Ba2PtZn7 in P-4m2 by DFT-r2SCAN -> mean Bader charge (Ba) 1.24 e, mean Bader charge (Pt) -1.11 e, mean Bader charge (Zn) -0.20 e
La5Co in C2/m by DFT-r2SCAN -> mean Bader charge (La) 0.32 e, mean Bader charge (Co) -1.62 e
BaZrNb2O8 in P-3m1 by DFT-r2SCAN -> mean Bader charge (Ba) 1.67 e, mean Bader charge (Zr) 2.75 e, mean Bader charge (Nb) 2.71 e, mean Bader charge (O) -1.23 e
Fe2TiO5 in Cmc21 by r2SCAN+U -> mean Bader charge (Fe) 1.93 e, mean Bader charge (Ti) 2.39 e, mean Bader charge (O) -1.25 e
Ba2Pd6ZnGa in C2/m by DFT-r2SCAN -> mean Bader charge (Ba) 1.30 e, mean Bader charge (Pd) -0.53 e, mean Bader charge (Zn) 0.22 e, mean Bader charge (Ga) 0.39 e
SrLaNiRuO6 in Pc by r2SCAN+U -> mean Bader charge (Sr) 1.63 e, mean Bader charge (La) 2.17 e, mean Bader charge (Ni) 1.37 e, mean Bader charge (Ru) 2.07 e, mean Bader charge (O) -1.21 e
ScHfCoRh in F-43m by DFT-r2SCAN -> mean Bader charge (Sc) 1.55 e, mean Bader charge (Hf) 1.48 e, mean Bader charge (Co) -1.05 e, mean Bader charge (Rh) -1.98 e
Sr3Pt8In in R3m by DFT-r2SCAN -> mean Bader charge (Sr) 1.38 e, mean Bader charge (Pt) -0.61 e, mean Bader charge (In) 0.69 e
ScZrPtGa in Amm2 by DFT-r2SCAN -> mean Bader charge (Sc) 1.63 e, mean Bader charge (Zr) 1.50 e, mean Bader charge (Pt) -2.00 e, mean Bader charge (Ga) -1.13 e
Cu15Ga4Si in P4/mmm by DFT-r2SCAN -> mean Bader charge (Cu) -0.07 e, mean Bader charge (Ga) 0.25 e, mean Bader charge (Si) 0.02 e
VMn3Co4 in I4/mmm by DFT-r2SCAN -> mean Bader charge (V) 1.04 e, mean Bader charge (Mn) 0.43 e, mean Bader charge (Co) -0.58 e
Sc3PtIn3Ge2 in P-62m by DFT-r2SCAN -> mean Bader charge (Sc) 1.50 e, mean Bader charge (Pt) -1.77 e, mean Bader charge (In) 0.10 e, mean Bader charge (Ge) -1.52 e
LaRhAu2 in C2/c by DFT-r2SCAN -> mean Bader charge (La) 1.61 e, mean Bader charge (Rh) -0.53 e, mean Bader charge (Au) -0.54 e
Cs2PbSe2S in C2/m by r2SCAN+rVV10 -> mean Bader charge (Cs) 0.81 e, mean Bader charge (Pb) 1.03 e, mean Bader charge (Se) -0.88 e, mean Bader charge (S) -0.89 e
Ca5Sn3F in I4/mcm by DFT-r2SCAN -> mean Bader charge (Ca) 1.38 e, mean Bader charge (Sn) -2.00 e, mean Bader charge (F) -0.92 e
Gd2Ge2O7 in P-1 by DFT-r2SCAN -> mean Bader charge (Gd) 2.25 e, mean Bader charge (Ge) 2.45 e, mean Bader charge (O) -1.34 e
Ti5VNi4 in Pmma by DFT-r2SCAN -> mean Bader charge (Ti) 1.16 e, mean Bader charge (V) -0.51 e, mean Bader charge (Ni) -1.33 e
DyTiSi in P4/nmm by DFT-r2SCAN -> mean Bader charge (Dy) 1.38 e, mean Bader charge (Ti) 0.87 e, mean Bader charge (Si) -2.24 e
Ca3Co8B6 in Fmmm by DFT-r2SCAN -> mean Bader charge (Ca) 1.33 e, mean Bader charge (Co) -0.16 e, mean Bader charge (B) -0.45 e
ordered LaCu2In0.5Al1.5 in P-4m2 by DFT-r2SCAN -> mean Bader charge (La) 1.50 e, mean Bader charge (Cu) -1.32 e, mean Bader charge (In) -0.21 e, mean Bader charge (Al) 0.83 e
C5H11Cl2NO2PtS in P1 by r2SCAN+rVV10 -> mean Bader charge (N) -1.05 e, mean Bader charge (H) 0.20 e, mean Bader charge (Pt) 0.51 e, mean Bader charge (C) 0.35 e, mean Bader charge (O) -1.24 e, mean Bader charge (S) 0.18 e
VGaAl in I4/mmm by DFT-r2SCAN -> mean Bader charge (V) 0.48 e, mean Bader charge (Ga) -1.49 e, mean Bader charge (Al) 1.02 e
PtAsTe4 in C2/m by r2SCAN+rVV10 -> mean Bader charge (Pt) -0.41 e, mean Bader charge (As) 0.06 e, mean Bader charge (Te) 0.09 e
SrCaCuGa in Amm2 by DFT-r2SCAN -> mean Bader charge (Sr) 1.26 e, mean Bader charge (Ca) 1.30 e, mean Bader charge (Cu) -1.23 e, mean Bader charge (Ga) -1.34 e